First-principles data

Compound, Case, Functional, Remark, Isotropic ⁶⁷Zn hyperfine coupling constant [MHz], Smallest-magnitude ⁶⁷Zn A-tensor principal component [MHz], ⁶⁷Zn hyperfine tensor eigenvalue of second-largest magnitude [MHz], Largest-magnitude principal value of the ⁶⁷Zn hyperfine tensor [MHz]
amorphous indium-zinc oxide (1:2 In:Zn), "Zn atom (neighbours O at 1.92, 1.98 and 1.99 Å; H at 1.63 Å; nearest metal Zn at 2.71 Å; 1.63 Å from the defect) at an O vacancy holding one H (charge 0; as H on metal; the missing O was bonded to 1 In and 3 Zn; nearest metals Zn at 2.0 Å, Zn at 2.3 Å, Zn at 2.3 Å, In at 2.4 Å and Zn at 2.7 Å)", HSE06 on r2SCAN geometries, not checked against measurements; a learned potential made the glass; it may ionize in a larger cell; the isotropic part lacks core polarization; this form is never the stable one in HSE06, 13.8, 12.6, 12.8, 16.0
"InGaZnO₄ (amorphous, low density, 5.24 g/cm³)", "Zn atom (neighbours O at 1.95, 1.96 and 1.97 Å; nearest metal Zn at 2.79 Å; 2.14 Å from the defect) at an O vacancy with one H 3.8 Å away (charge 0; as H on metal; the missing O was bonded to 1 In and 2 Zn; the metals nearest to the vacant site are Zn at 1.8 Å, In at 1.9 Å, Zn at 2.1 Å, Zn at 2.5 Å and Zn at 3.2 Å)", HSE06 on r2SCAN geometries, not checked against measurements; a learned potential made the glass; the isotropic part lacks core polarization; this form is never the stable one in HSE06, 34.8, 29.2, 31.6, 43.5
amorphous In-Ga-Zn oxide (In:Ga:Zn = 5:1:6), "Zn atom (neighbours O at 1.90, 1.98 and 2.01 Å; nearest metal Zn at 2.72 Å; 1.9 Å from the defect) with the most spin in its sphere at an O vacancy with one H 4.0 Å away (charge 0; as H on metal; the missing O was bonded to 4 Zn; the metals nearest to the vacant site are Zn at 1.7 Å, Zn at 1.9 Å, Zn at 2.0 Å, In at 2.5 Å and Zn at 3.2 Å)", r2SCAN, not checked against measurements; a learned potential made the glass; it may ionize in a larger cell; the isotropic part lacks core polarization; this form is never the stable one in HSE06, 246, 236, 237, 264
"amorphous multicomponent oxide with In, Ga and Zn cations in a mole ratio of 1:2:1", "Zn atom (neighbours O at 2.01, 2.02, 2.03 and 2.07 Å; nearest metal Ga at 2.73 Å; 2.53 Å from the defect) at an O vacancy holding one H (charge 0; as H on metal; the missing O was bonded to 2 Ga and 1 Zn; nearest metals Ga at 1.7 Å, Ga at 1.9 Å, Zn at 2.6 Å, Ga at 3.0 Å and Ga at 3.2 Å)", r2SCAN, not checked against measurements; a learned potential made the glass; it may ionize in a larger cell; the isotropic part lacks core polarization; this form is never the stable one in HSE06, 88.0, 81.0, 84.0, 99.0